DFT results

We ran PBEsol ΔSCF on HSE06 geometries on a Si atom (bonded to 1 O at 1.63 Å, 1 S at 1.99 Å and 2 Ge at 2.45 to 2.46 Å; bonded to the added S; 0.1 Å into the Si0.75Ge0.25 from the Si0.75Ge0.25/SiO2 interface at the channel's lower face) at a Si dangling bond (backed by two Ge and one O) with added S (charge 0; spin moment 1 μB; 0.8 Å into the amorphous SiO2 from the Si0.75Ge0.25/SiO2 interface at the channel's lower face) in a stack of HfO2/SiO2 on s-Si0.75Ge0.25(001) (pseudomorphic to Si) (remark: atoms' shifts narrowly missed their lab check; one small model of the interface; the alloy is an ordered stand-in; the frozen core made Si's shifts 12% too large in test molecules) and found that its initial-state Si 2p CLS vs. the mean line of the defect-free Si0.75Ge0.25 interior is 0.29 eV.